LiZrCu₄ [F-43m, no. 216] by r2SCAN → energy of formation -0.1 eV/atom
Zr₃MoAl₂N₂ [P3m1, no. 156] by HSE06 (remark: doubtful: it includes the strain energy of another functional's geometry) → energy of formation -0.9 eV/atom